First-principles data

| Compound | Case | Theory | Remark | Result |
|---|---|---|---|---|
| clean monoclinic HfO2(-111) slab | Cl atom (in Cl5W; bonded to W; Cl-W 2.26 Å; one of 2 alike) of reacted WCl6 (split into Cl5W (on Hf and O) and Cl (on Hf)), adsorbed at a surface density of 0.76 × 10¹⁴ per cm² | r2SCAN ΔSCF on r2SCAN+rVV10 geometries | its lab check passed, but had no case like this; other products may be lower; less sure, as electrons probably drifted into a level that the hole pulls down | Cl 2p3/2 BE (vs. E_vac of the adsorbate-free surface, one-point calibration to experiment) 204.54 eV |
| gaseous Ir(hfac)(CO) | name: carbonyl(hexafluoroacetylacetonato)iridium | binary-encounter-Bethe (BEB) theory on G0W0 levels//ωB97X-D3(BJ) | not checked against measurements | peak electron-impact TICS 27.7 Å²; energy of the electron-impact ionisation cross-section maximum 96 eV |
| Ce-doped β-Ga2O3 (C2/m, 1.67% of Ga sites substituted, 6.3×10²⁰ cm⁻³) | periodically repeated neutral dopants, site with 6 O neighbors, r2SCAN lattice constants of the pristine host, no SOC | r2SCAN | not checked against measurements; dopant states pin the Fermi level, so the carrier count is an estimate | band velocity relative to the undoped band's (corrected for the array's band folding, conduction band, at the level that 0.5 electrons per dopant would reach) 0.98; spectral weight kept by the unfolded band (conduction band, at the level that 0.5 electrons per dopant would reach) 95 %; share of the band on Ce (conduction band, at the level that 0.5 electrons per dopant would reach) 1.1 %; share of the band on the replaced atom before doping (conduction band, at the level that 0.5 electrons per dopant would reach) 0.9 % |
| bare (111)-oriented silver surface | ordered monolayer of the phosphonic acid C12H27O3P (R-PO(OH)2 → RPO3* + H2, R = dodecyl), packing density 3.97 molecules/nm², 2 per supercell | r2SCAN+rVV10 on rev-vdW-DF2 geometries | not checked against measurements | ΔE_rxn per molecule (vs uncoated surface + gas, negative if favourable) -0.97 eV; work function of the surface without the monolayer 4.55 eV |